DFT results

B3LYP-D4/C-PCM with no outer waters predicts that Sn(NH₂OH)₂(H₂O)₂²⁺ (aq) (distorted seesaw, singlet, ligand bound by 2 O on N, protonated at amine N ×2; ligand, in any protonation state: hydroxylamine) has a shortest bond length from Sn to the ligand's O on N of 2.177 Å, a longest bond length from Sn to the ligand's O on N of 2.21 Å, a shortest Sn–O(aqua) bond length of 2.466 angstrom and a longest Sn–water bond distance of 2.594 angstrom.